Simulation summary

Calculations on the (110) surface of FePd2Au [P4/mmm] (3.9 Å film) with HSE12s yield a work function of 4.89 eV.
With DFT (PBEsol), we obtain for Sb substituting for Ge in Cu2 Ge1 S1 Se2 [Cm, No. 8] (1 of 5 replaced) a substitution energy of 0.43 eV.
With r2SCAN+rVV10, we obtain for a (11-20) slab of Al1 C1 Cr1 Ti1 [P-6m2, No. 187] (t_film = 5.8 Å) a surface energy of 2.76 J/m2.
Calculations on a (10-10) slab of alpha-nickel(II) sulfide [P63/mmc, No. 194] (t_film = 11.8 Å) with DFT (PBEsol) yield a work function of 5.39 eV.
With N12, we obtain for Zn2InMg [P-1] a density of states within about 0.4 eV of the Fermi level of 0.331 states/eV per atom.
With r2SCAN+rVV10, we obtain for the (001) surface of TiNiAl2 [Cmcm] (12.5 Å film) a density of states within about 0.2 eV of the Fermi level of 0.702 states/eV per atom.
With hybrid DFT (HSE06), we obtain for a (100)-oriented film of Pd3 Pt2 Zn2 (~13 Å thick, indexed on the ordered crystal's axes, outermost Pd replaced by Ni) a density of states within about 0.2 eV of the Fermi level of 0.306 states/eV per atom, a spin polarisation near the Fermi level of -7.94 % and a largest spin moment on one atom of 1.005 μB.
Calculations on Te substituting for I (site 1 of 2) in CsRb2YI6 [R3] (1 in 18) with PET-OMat-S (machine-learned potential) yield a substitution energy of 2.12 eV.